Calculated properties

* Mn5Te4 [I4/m], spins ferromagnetic: HSE06 magnetization M 2.6 μ_B/atom